crystal  case  method  remark  transition level above valence band of amorphous ZrO2 (+5/+4) [eV]  transition level above valence band of amorphous ZrO2 (+4/+3) [eV]
V_O–N complex near the a-ZrO$_{2}$/a-Al$_{2}$O$_{3}$ interface  at a depth of 0.1 Å in amorphous Al$_{2}$O$_{3}$ from interface 1  r2SCAN  one site in one model; a metastable level in HSE06; the defect moves or rebonds away from this site; includes a wider rearrangement of the stack; an unsure charge correction; its depth differs with its charge; the same calculation in HSE06 missed its lab check  0.90  0.95